First-principles data

1. MoO₂Br₂* + SiI₃* → MoO₂Br* + SiBrI₃* on the Si-terminated hexagonal MoSi₂(10-11) surface: RPBE//rev-vdW-DF2 (remark: the surface itself rearranges; an adsorbate has partly split; close to its periodic image, so may depend on the cell's size; further bonds break past the saddle) activation energy Ea (reference: reactants adsorbed separately) 1.14 eV
2. reaction Ir(MeCp)* + O* → Ir(cyclo[C(CH2)CHCHCHCH])* + OH* on Ir(100): rev-vdW-DF2 (remark: this method missed its lab check) activation energy Ea (reference: reactants adsorbed separately) 1.02 eV
3. the reaction Hf(CH3O)(MeCp)2(CH3)(NH)* + H* → Hf(CH3O)(MeCp)2(NH)* + CH4* on Hf/N-terminated HfN(100): optB88-vdW//rev-vdW-DF2 (remark: the same calculation in rev-vdW-DF2 missed its lab check; a much lower path may exist) activation energy Ea (reference: reactants adsorbed separately) 2.43 eV
4. conversion of adsorbed Al(CH₃)₂Cl and adsorbed RuCl₂(CO)₃ into adsorbed Al(CH₃)₂Cl₂ and adsorbed RuCl(CO)₃ on Al/Ru-terminated RuAl(110): r²SCAN+rVV10//rev-vdW-DF2 (remark: the same calculation in rev-vdW-DF2 missed its lab check; a lower minimum lies just before the saddle; only an estimate, as no saddle converged; the slab's lower magnetic state isn't used; further bonds break past the saddle; the top lies below the separated reactants or products) activation energy Ea (reference: reactants adsorbed separately) -0.17 eV